DFT results

Formula & System & Functional & Remark & Result \\
\hline
freestanding ZrO$_{2}$ membrane with ($\bar{1}$11) faces and 6 cation layers, derived from the monoclinic P21/c polymorph & unpassivated & PBEsol on r2SCAN+rVV10 geometries & not checked against measurements & surface energy (mean of both faces) 1.08 J/m²; energy relative to the bulk monoclinic (P21/c) phase 249.5 meV per cation; magnitude of the difference between its faces' vacuum levels 0.00 eV \\
freestanding HfO$_{2}$ membrane with ($\bar{1}$11) faces and 5 cation layers, derived from the monoclinic P21/c polymorph & with 1 adsorbed HCl per face in a 44 Å² surface unit cell & PBEsol on r2SCAN+rVV10 geometries & not checked against measurements & surface energy (mean of both faces, relative to the crystal and free HCl at 0 K) 0.48 J/m²; energy relative to the bulk monoclinic (P21/c) phase and free HCl at 0 K 130.3 meV per cation; energy change from the bare film (per HCl taken up, negative if favorable) -1.901 eV \\
freestanding Hf$_{0.5}$Zr$_{0.5}$O$_{2}$ membrane with (010) faces and 6 cation layers, derived from the monoclinic P21/c polymorph & alternating Hf and Zr planes, 1 NH$_{3}$ adsorbed per 27 Å² cell on each surface & HSE06 on r2SCAN+rVV10 geometries & not checked against measurements & surface energy (mean of both faces, relative to the crystal and free NH3 at 0 K) 1.00 J/m²; energy relative to the bulk monoclinic (P21/c) phase and free NH3 at 0 K 276.9 meV per cation; energy change from the bare film (per NH3 taken up, negative if favorable) -0.585 eV \\